Formula  Symmetry  System  Method  Remark  Arrhenius activation energy at 300 °C of the net-transport (not tracer) diffusivity of Lu (along b) [eV]  Log10 of the net-transport (not tracer) diffusivity of Lu in cm²/s at 100 °C (along b)  Log10 of the net-transport (not tracer) diffusivity of Lu in cm²/s at 300 °C (along b)  Log10 of the net-transport (not tracer) diffusivity of Lu in cm²/s at 400 °C (along b)
orthorhombic LuSi  Cmcm, no. 63  0.2 at.% excess Si  RPBE + transition-state theory with r2SCAN vibrations  the same calculation in r2SCAN missed its lab check on diffusion in compounds; a lower path may exist  2.28  -35.9  -25.1  -22.2